Calculated properties

Calculations on the (110) surface of Sc2RuIr [Fm-3m] (4.5 Å film) with LDA yield a density of states within about 0.2 eV of the Fermi level of 1.173 states/eV per atom.
Calculations on a (110)-oriented surface of Ta2Mo [I4/mmm, #139] (film thickness 11.3 Å) with PBEsol yield a density of states within about 0.2 eV of the Fermi level of 0.896 states/eV per atom.
With r2SCAN, we obtain for the (110) surface of Mg3PtAu2 [P4/mmm] (6.7 Å film) a density of states within about 0.2 eV of the Fermi level of 0.308 states/eV per atom.
With rVV10, we obtain for Cu2MoBr6 [R-3, #148] a density of states within about 0.2 eV of the Fermi level of 0.530 states/eV per atom, a spin polarisation near the Fermi level of 97.86 %, a shear modulus (Hill average) of 8.11 GPa, a Young's modulus (Hill average) of 21.80 GPa, an elastic constant C11 of 44.84 GPa and an elastic constant C12 of 26.55 GPa.
With HISS, we obtain for a (110)-oriented surface of Ta2Ru3IrAl2 [P4mm, #99] (film thickness 4.3 Å) a density of states within about 0.2 eV of the Fermi level of 0.467 states/eV per atom.
With PBEsol, we obtain for a (10-10)-oriented surface of CaVGe3 [P6_3/mmc, #194] (film thickness 15.9 Å) a density of states within about 0.2 eV of the Fermi level of 0.367 states/eV per atom.
With HSE06, we obtain for the (001) surface of Mg2YGa4 [C2/c] (11.5 Å film) a density of states within about 0.2 eV of the Fermi level of 0.417 states/eV per atom.
With HSE03, we obtain for a (11-20)-oriented surface of SrAl [R-3m, #166] (film thickness 6.7 Å) a density of states within about 0.2 eV of the Fermi level of 0.680 states/eV per atom.
Calculations on a (110)-oriented surface of RhPdZnAl [P4mm, #99] (film thickness 4.3 Å) with BLYP yield a density of states within about 0.2 eV of the Fermi level of 0.357 states/eV per atom.
With HSE06, we obtain for a (101)-oriented surface of SrNi4Sn2 [I4/mcm, #140] (film thickness 10.9 Å) a density of states within about 0.2 eV of the Fermi level of 0.447 states/eV per atom.
Calculations on a (110)-oriented surface of FeZn2 [I4/mmm, #139] (film thickness 5.5 Å) with LDA yield a density of states within about 0.2 eV of the Fermi level of 0.785 states/eV per atom and a largest spin moment on one atom of 2.617 μB.
Calculations on SrPtAuAl5 [Imm2] with PBEsol yield a density of states within about 0.2 eV of the Fermi level of 0.257 states/eV per atom, a shear modulus (Hill average) of 51.52 GPa, a Young's modulus (Hill average) of 129.6 GPa, a Poisson's ratio (Hill average) of 0.258, a longitudinal speed of sound in a polycrystal of 4.849 km/s and a transverse speed of sound in a polycrystal of 2.771 km/s.
Calculations on a (110)-oriented surface of Ta5W4 [I4/mmm, #139] (film thickness 13.7 Å) with HISS yield a density of states within about 0.2 eV of the Fermi level of 0.656 states/eV per atom.
With rev-vdW-DF2, we obtain for a sheet of NbWMoSe6 [Cm, #8] (2 layers thick) (remark: doubtful: the average over energy may be far from the value at the Fermi level itself, and can even change the other way) a density of states within about 0.2 eV of the Fermi level of 0.479 states/eV per atom.
Calculations on a (010)-oriented surface of Ca2O2Cl3 [C2/m, #12] (film thickness 4.0 Å) with PBEsol yield a density of states within about 0.2 eV of the Fermi level of 0.780 states/eV per atom.
Calculations on ScGeTe [P4/nmm] with r2SCAN+SOC yield a density of states within about 0.2 eV of the Fermi level of 0.449 states/eV per atom.
With PBEsol, we obtain for Ta3Mo3C4 [P4mm, #99] a density of states within about 0.2 eV of the Fermi level of 0.498 states/eV per atom, a shear modulus (Hill average) of 174.3 GPa, a Young's modulus (Hill average) of 437.8 GPa, an elastic constant C11 of 518.9 GPa, an elastic constant C12 of 227.0 GPa and an elastic constant C13 of 160.8 GPa.
With MS1, we obtain for a (100)-oriented surface of CrP2 [C2/m, #12] (film thickness 14.1 Å) a density of states within about 0.2 eV of the Fermi level of 0.310 states/eV per atom.
Calculations on a (10-11)-oriented surface of WPd4 [R-3m, #166] (film thickness 7.1 Å) with HSE12s yield a density of states within about 0.2 eV of the Fermi level of 0.858 states/eV per atom.
Calculations on SrLaCoH6 [F-43m, #216] with r2SCAN yield a density of states within about 0.2 eV of the Fermi level of 0.061 states/eV per atom, a spin polarisation near the Fermi level of -36.27 % and a largest spin moment on one atom of 1.357 μB.
Calculations on a (110)-oriented surface of MgAg8Sn2 [C2/m, #12] (film thickness 7.9 Å) with HSEsol yield a density of states within about 0.2 eV of the Fermi level of 0.352 states/eV per atom.
Calculations on the (110) surface of Ti2VCN2 [I4/mmm] (8.3 Å film) with TM yield a density of states within about 0.2 eV of the Fermi level of 0.490 states/eV per atom.
With PBEsol, we obtain for IrPtSi [F-43m, #216] a density of states within about 0.2 eV of the Fermi level of 0.295 states/eV per atom, a mean Fermi velocity of 10.51 10⁵ m/s, a shear modulus (Hill average) of 97.83 GPa, a Young's modulus (Hill average) of 260.7 GPa, an elastic constant C11 of 484.1 GPa and an elastic constant C12 of 147.0 GPa.
With r2SCAN, we obtain for the (110) surface of IrRh2Al3 [P4/mmm] (8.4 Å film) a density of states within about 0.2 eV of the Fermi level of 0.405 states/eV per atom.
Calculations on a (100) film of Y3Sc7 (film thickness ~8 Å, {110}-oriented with respect to the parent cubic axes, Ti in place of the outermost Sc) with HSE06 yield a density of states within about 0.2 eV of the Fermi level of 0.720 states/eV per atom, a spin polarisation near the Fermi level of -10.89 % and a largest spin moment on one atom of 1.886 μB.
Calculations on a (10-10)-oriented surface of MgSc2B6 [P6/mmm, #191] (film thickness 14.0 Å) with PBEsol yield a density of states within about 0.2 eV of the Fermi level of 0.237 states/eV per atom.
Calculations on the (100) surface of SrAu2Al2 [I4/mmm] (4.3 Å film) with PBEsol yield a density of states within about 0.2 eV of the Fermi level of 0.889 states/eV per atom.
Calculations on a (11-20)-oriented surface of Y3PdAg2 [P-3m1, #164] (film thickness 10.0 Å) with rMS-RPBEl yield a density of states within about 0.2 eV of the Fermi level of 0.820 states/eV per atom.
With HSE06, we obtain for the (110) surface of NbRu2Fe [P4/mmm] (11.0 Å film) a density of states within about 0.2 eV of the Fermi level of 0.414 states/eV per atom, a spin polarisation near the Fermi level of 1.57 % and a largest spin moment on one atom of 3.656 μB.
Calculations on a (010)-oriented surface of Ca2Ir2InSn3 [Cm, #8] (film thickness 10.8 Å) with PBEsol yield a density of states within about 0.2 eV of the Fermi level of 0.586 states/eV per atom.
Calculations on a (110)-oriented surface of Y2AgSe [Cmcm, #63] (film thickness 11.7 Å) with PBEsol yield a density of states within about 0.2 eV of the Fermi level of 0.737 states/eV per atom.
With HSE06, we obtain for a (10-10)-oriented surface of YNi4Ga2Al [R-3m, #166] (film thickness 3.5 Å) (remark: doubtful) a density of states within about 0.2 eV of the Fermi level of 0.324 states/eV per atom.